According to WC, VRuCuAu [Pmmm] (remark: doubtful: it includes the strain energy of another functional's geometry) has an energy of formation of 0.03 eV per atom.
According to r²SCAN+rVV10, Cd2Zn2Se3Te [R3m] has an energy of formation of -0.68 eV per atom.
According to PBEsol, Ti4AgInN2 [P-6m2] has an energy of formation of -1.13 eV per atom.
According to LDA, AlAsS3Se [P1] has an energy of formation of -0.45 eV per atom.